DFT results

r2SCAN meta-GGA predicts that Au on C's site in TaC [Fm-3m] has a Bader charge on Au of -1.13 e, a μ(Au) of 0.0 Bohr magnetons, a relaxation volume of 16.5 Å^3, a nearest Au–Ta separation of 2.51 Å and a nearest Au–C separation of 3.17 Å.